Calculated properties

Crystal  Case  Method  Remark  Result
isolated In⁰–La⁰ atom pair  lowest-energy state found, with respect to the isolated atoms  scalar-relativistic LDA  not checked against measurements  interatomic potential energy U(r) at r = 0.35 Å 9879.3 eV; interatomic potential energy U(r) at r = 0.4 Å 6891.2 eV; interatomic potential energy U(r) at r = 0.45 Å 4931.3 eV; interatomic potential energy U(r) at r = 0.5 Å 3619.6 eV; interatomic potential energy U(r) at r = 0.6 Å 1993.1 eV; interatomic potential energy U(r) at r = 0.7 Å 1172.6 eV
Gd(Hf) substitutional point defect at the 180° domain wall with (100) wall plane in FE orthorhombic Pca2_1 Hf0.5Zr0.5O2  wall propagation with O ions staying in their original cation tetrahedra, tetragonal pattern conserved, in-register polar layers, layer-by-layer cation alternation along the c axis, defect in charge state -1 at (0, 0, 0) of the nonpolar parent phase's cell, 1 defect per 51 Å² of domain wall  HSE06 on r2SCAN+rVV10 geometries  not checked against measurements; the fixed cell favours places midway through a step; depends on the cell's width; uncorrected for its images' field, which can attract the wall  energy barrier for the DW to step through the point defect, easy direction of motion 0.021 eV; domain-wall step barrier through the defect, harder direction 0.021 eV; overall DW propagation barrier across the defect site (easier direction) 0.360 eV; highest overall energy barrier for domain-wall motion past the defect in the harder direction 0.361 eV
Si(110) terminated with one H per outermost Si atom  etch step (*Si)(*SiH)SiF2 + H2O(g) → (*Si)SiF2(OH) + *SiH2 (H2O breaking the Si-Si chain bond; once the site has reacted with 1 HF), cell area 1.25 nm²  RPBE//r2SCAN+rVV10  not checked against measurements  binding energy of the reactant on the surface before reaction (negative if bound) 0.02 eV; reaction energy from the separated reactants to the product 0.49 eV; ΔE_rxn (separated reactants → product, most favourable site found) 0.33 eV
non-crystalline In–Ga–Zn oxide with [In]:[Ga]:[Zn] = 1:3:2  O atom (bonded to 1 In, 1 Ga and 1 Zn at 1.83 to 2.13 Å), pristine, quenched model 7  r2SCAN with semicore states  such values missed their lab check; a learned potential made the glass  ¹⁷O C_Q 4.75 MHz
reaction Ir(CH2CHCHCH2)(Cp)* → Ir(Cp)* + CH2CHCHCH2* on Ir(211)  -  optB88-vdW//rev-vdW-DF2  the same calculation in rev-vdW-DF2 missed its lab check  intrinsic activation energy of the surface step, from the adsorbed reactant 0.17 eV; E_TS relative to the gas-phase reactant -4.12 eV
non-crystalline silicon oxycarbide containing 9 atom % C but no H (simulation cell Si42C10O64)  reaction Si-C + H2O → Si-OH + H-C of one molecule with one Si-C bond, for a single site chosen for its low-energy transition state, bond length 2.05 Å, the Si under attack bound to 2 O and 2 C and the departing C to 4 Si, Si–C–Si angles to the bond 100°, 101° and 113°  rev-vdW-DF2 on r2SCAN+rVV10 geometries  the same calculation in r2SCAN+rVV10 missed its lab check on reaction energies; the glass is a bond-switching model  ΔE_rxn (vs. free molecule + empty glass, negative = favourable) -0.83 eV
aqueous-phase reaction of HF with SiH(NH2)2–NHSiH3 (hydrogen-rich nitride or polysilazane cluster model) that breaks the Si–N bond  plus 3 explicit H2O, etchant conc. 1 M, proceeding associatively  DLPNO-CCSD(T)/CBS//B3LYP-D4 plus ωB97M-V/SMD solvation  this method missed its lab check; probably overstates the barrier, as another protonated group would leave first; ωB97M-V's Si-N barriers are far below those from measured etch rates  Gibbs free energy barrier at 25 °C (largest rise from the reactants or any preceding minimum) 67.6 kJ mol⁻¹; lg(k/s⁻¹) per bond from Eyring theory at 25 °C and c(etchant) = 1 mol/L 0.9
gas-phase reaction Al(nBu)Cl2 → AlHCl2 + C4H8  C4H8: 1-butene  ωB97M(2)//PBE0-D3(BJ)  the same calculation in ωB97M-V missed its lab check  one-step activation enthalpy at 298 K 141.5 kJ mol⁻¹